Computed values

With r2SCAN, we obtain for CoFeAlS₄ (P4₁22) a formation energy of -0.79 eV per atom.
Calculations on MnSc₂CrO₆ (P2₁/c) with r2SCAN+U yield a bulk over shear modulus of 1.97, a longitudinal sound speed of 8.02 km/s, a transverse sound speed of 4.41 km/s, a mean sound speed of 4.92 km/s, a Debye temperature of 673 K and a minimum lattice thermal conductivity of 2.0 W/(m K).
With r2SCAN, we obtain for Zr₂Pd₅Pt₅ (C2/m) a colour CIELAB (L*) of 81, a colour CIELAB (a*) of 0.00, a colour CIELAB (b*) of 1 and a colour CIELAB (C*) of 1.
With r2SCAN, we obtain for Ta2CoP (P21/m) a states at Fermi level with spin-orbit coupling of 0.48 per eV per atom and a cohesive energy with spin-orbit coupling of 6.43 eV/atom.